crystal	system	theory	remark	result
B2 CaPd (110)	12.3 Å thick film	HISS	-	work function φ 3.1 eV
wolframite nickel tungstate	In incorporated on the Ni sublattice (InNi), sublattice concentration 1/4	GGA-PBEsol	not the ground state	energy of substitution -1.4 eV